Formula & Space group & Method & V/N [Å³/atom] \\
\hline
monoclinic C$_{10}$F$_{4}$N$_{4}$S$_{4}$ & P2$_{1}$/c, No. 14 & r2SCAN+D3(BJ) & 14.2 \\